DFT results

Task: estimate the MACE-MPA-0 (machine-learned potential) result for a neutral germanium-site vacancy (V_Ge) in CuGeIrS4 (Imma, #74) (28-atom supercell, referenced to the pure elements).
Answer: defect formation energy 2.48 eV

Task: estimate the LDA result for Zr2WCrMo2 (C2/m).
Answer: density of states within about 0.4 eV of the Fermi level 0.681 states/eV per atom

Q: What does mBEEF give for a neutral germanium-site vacancy (V_Ge) in a sheet of AlGeTe3 (cell size N_atoms = 40)?
A: The largest spin moment on one atom is 0.123 μB.

Task: estimate the rVV10 result for Nb2PdS4Se2 (C2/m, #12).
Answer: density of states within about 0.4 eV of the Fermi level 0.190 states/eV per atom